Formula  Symmetry  Case  Method  Remark  Result
TiCoAl4  #38  neutral cobalt vacancy (V_Co), 36-atom supercell, referenced to the pure elements  vdW-DF2  doubtful: it includes the strain energy of another functional's geometry  defect formation energy 1.23 eV
Hf5AlPb2  -  slab model of the (101) surface, about 7 Å thick, with bismuth in place of the outermost lead  GGA-PBEsol  -  density of states within about 0.2 eV of the Fermi level 0.958 states/eV per atom
HfRu2FeC  #123  neutral nitrogen interstitial (N_i), 30-atom supercell, referenced to the pure elements  HSE06 hybrid DFT  doubtful: it includes the strain energy of another functional's geometry  defect formation energy 1.20 eV
Co3Si  P63/mmc  Cr substituting for Co, 1 in 18  r2SCAN+rVV10  doubtful: the cells may be in different spin or electronic states, so their differences needn't come from the stated change  density of states within about 0.4 eV of the Fermi level 0.902 states/eV per atom